## La2ScTe2S2 [I4/mmm], (100) surface, 11.9 Å film
MS-PBEl results
remark: doubtful: it includes the strain energy of another functional's geometry
surface energy σ: 0.4 J m⁻²

## MgCd3Zn2Te2Se4 [Cm]
r2SCAN results
reciprocal of the direction-averaged inverse hole effective mass: 0.347 mₑ
energy relative to the composition-weighted average of MgCd<sub>3</sub>Zn<sub>2</sub>Se<sub>6</sub> and MgCd<sub>3</sub>Zn<sub>2</sub>Te<sub>6</sub> in their Cm forms: 14.26 meV atom⁻¹

## half-Heusler TiPtGe
PBEsol+DMFT results
max. long-lived d moment (PM state): 0.067 μB
max. instantaneous d moment: 1.557 μB

## TiNi<sub>2</sub>Ga [P4/mmm], neutral Ga-on-Ni antisite, supercell size: 32 atoms
r2SCAN results
mean radial shift ⟨Δr⟩ of the defect's first neighbours (negative if inward): 0.042 Å
largest displacement magnitude among host-lattice atoms: 0.152 Å

## IrNi5 [P-62m]
MACE-MPA-0 (machine-learned potential) results
modulus of rigidity (Hill average): 91.99 GPa
VRH Young's modulus: 242.8 GPa
c<sub>11</sub>: 374.5 GPa
c<sub>12</sub>: 181.3 GPa
c<sub>13</sub>: 131.5 GPa
c<sub>33</sub>: 382.7 GPa

## BaFe2F8 [C2], Cl substituting for F (site 2 of 4), 1 in 24
r2SCAN results
calculated widest band gap in the vicinity of the Fermi level: 2.300 eV
calculated HOMO-LUMO gap: 2.300 eV

## ordered In<sub>0.875</sub>Ga<sub>0.125</sub>Se [Cm]
rVV10 results
bulk elastic modulus: 28 GPa

## ordered SnS<sub>0.5</sub>Se<sub>0.5</sub> [R3m], neutral S-on-Sn antisite (next to 3 S), supercell size: 28 atoms
HSE06 results
calculated widest band gap in the vicinity of the Fermi level: 0.656 eV
calculated HOMO-LUMO gap: 0.000 eV